* aq. reaction forming Ta(O)(OH)₂(NH₂) plus Ta(O)(OH)₂(OOH) from H₂O₂ plus Ta(O)(OH)₂(NHTa(O)(OH)₂), 1 molar in pure water, molecules treated as undissociated, explicit solvent omitted: LC-ωPBE-D3(BJ)/SMD//B3LYP-D4 (remark: checked against only a few measurements) Gibbs energy of reaction at 25 °C -25.2 kJ/mol
* aqueous reaction H3PO4 + Zn(OH)(OIn(OH)2(H2O))(H2O)2 → P(O)(OH)2(OIn(OH)2(H2O)) + Zn(OH)2(H2O)2, 1 molar in pure water, molecules treated as undissociated, explicit solvent omitted: ωB97M-V/SMD//B3LYP-D4 (remark: checked against only a few measurements) Gibbs energy of reaction at 25 °C 14.2 kJ/mol, electronic energy of reaction 24.5 kJ/mol
* the aqueous reaction SiF3(OSiH3) + H2O2 → SiF3(OOH) + SiH3(OH), undissociated molecules at 1 mol/L in pure water, no explicit solvent: LC-ωPBE-D3(BJ)/SMD//B3LYP-D4 (remark: checked against only a few measurements) Gibbs energy of reaction at 25 °C 48.2 kJ/mol
* reaction HCl + Si(OH)₃(OSiH₃) → SiH₃(OH) + SiCl(OH)₃ in aqueous solution, 1 molar in pure water, molecules treated as undissociated, explicit solvent omitted: ωB97M-V/SMD//B3LYP-D4 (remark: checked against only a few measurements) Gibbs energy of reaction at 25 °C 14.4 kJ/mol, electronic energy of reaction 15.2 kJ/mol
* the aqueous reaction H2O + GaCl2(NH2)(H2O) → NH3 + GaCl2(OH)(H2O), undissociated molecules at 1 mol/L in pure water, no explicit solvent: LC-ωPBE-D3(BJ)/SMD//B3LYP-D4 (remark: checked against only a few measurements) Gibbs energy of reaction at 25 °C 55.2 kJ/mol
* aqueous reaction HF + H4O6Si4 (SMILES O1[SiH]2O[SiH]3O[SiH]1O[SiH](O2)O3) → H5FO6Si4 (SMILES O[SiH]1O[SiH]2O[SiH](F)O[SiH](O1)O2), 1 molar in pure water, molecules treated as undissociated, explicit solvent omitted: r2SCAN-D4/SMD//B3LYP-D4 (remark: checked against only a few measurements; the continuum hydrates HF too weakly) Gibbs energy of reaction at 25 °C -89.8 kJ/mol
* Si(OH)₃(NHBH₂) + H₃PO₄ reaction leading to BH₂(NH₂) + Si(OH)₃(OP(O)(OH)₂) in an aqueous medium, 1 molar in pure water, molecules treated as undissociated, explicit solvent omitted: r2SCAN-D4/SMD//B3LYP-D4 (remark: checked against only a few measurements) Gibbs energy of reaction at 25 °C -52.1 kJ/mol
* reaction HF + Si(NH₂)(OSiH₃)₃ → SiF(NH₂)(OSiH₃)₂ + SiH₃(OH) in aqueous solution, 1 molar in pure water, molecules treated as undissociated, explicit solvent omitted: DLPNO-CCSD(T)/CBS//B3LYP-D4 plus ωB97M-V/SMD solvation (remark: checked against only a few measurements; the continuum hydrates HF too weakly) Gibbs energy of reaction at 25 °C -32.5 kJ/mol
* aq. reaction forming Mo(O)₂(OH)(NH₂) plus Mo(O)₂(OH)₂ from NH₃ plus Mo(O)₂(OH)(OMo(O)₂(OH)), 1 molar in pure water, molecules treated as undissociated, explicit solvent omitted: LC-ωPBE-D3(BJ)/SMD//B3LYP-D4 (remark: checked against only a few measurements) Gibbs energy of reaction at 25 °C 3.3 kJ/mol
* reaction HCl + GeH₂(GeH₃)₂ → GeHCl(GeH₃)₂ + H₂ in aqueous solution, 1 molar in pure water, molecules treated as undissociated, explicit solvent omitted: ωB97M-V/SMD//B3LYP-D4 (remark: checked against only a few measurements) Gibbs energy of reaction at 25 °C -51.0 kJ/mol, electronic energy of reaction -52.7 kJ/mol
* reaction of Si(OH)₃(OGe(OH)₃) with H₃PO₄ in water to give Si(OH)₃(OP(O)(OH)₂) and Ge(OH)₄, 1 molar in pure water, molecules treated as undissociated, explicit solvent omitted: r2SCAN-D4/SMD//B3LYP-D4 (remark: checked against only a few measurements) Gibbs energy of reaction at 25 °C 3.0 kJ/mol
* the aqueous reaction H2O2 + In(OH)2(AsH2)(H2O) → H2O + In(OH)2(OAsH2)(H2O), undissociated molecules at 1 mol/L in pure water, no explicit solvent: r2SCAN-D4/SMD//B3LYP-D4 (remark: checked against only a few measurements) Gibbs energy of reaction at 25 °C -252.5 kJ/mol
* H₃PO₄ + Zr(OH)₃(NH₂) reaction leading to NH₃ + Zr(OH)₃(OP(O)(OH)₂) in an aqueous medium, 1 molar in pure water, molecules treated as undissociated, explicit solvent omitted: PBE0-D3(BJ)/SMD//B3LYP-D4 (remark: checked against only a few measurements) Gibbs energy of reaction at 25 °C -86.0 kJ/mol
* reaction NH₂OH + SiF₂(OH)(OSiH₃) → SiF₂(OH)(ONH₂) + SiH₃(OH) in aqueous solution, 1 molar in pure water, molecules treated as undissociated, explicit solvent omitted: r2SCAN-D4/SMD//B3LYP-D4 (remark: checked against only a few measurements) Gibbs energy of reaction at 25 °C 18.4 kJ/mol
* the aqueous reaction HF + Ge(OH)2(OGeH3)2 → GeH3(OH) + GeF(OH)2(OGeH3), undissociated molecules at 1 mol/L in pure water, no explicit solvent: ωB97M-V/C-PCM//B3LYP-D4 (remark: checked against only a few measurements) Gibbs energy of reaction at 25 °C -19.9 kJ/mol
* aqueous-phase reaction of Si(CH₃)₃(NHSiH₃) with H₃PO₄ to form Si(CH₃)₃(OP(O)(OH)₂) and SiH₃(NH₂), 1 molar in pure water, molecules treated as undissociated, explicit solvent omitted: r2SCAN-D4/SMD//B3LYP-D4 (remark: checked against only a few measurements) Gibbs energy of reaction at 25 °C -49.7 kJ/mol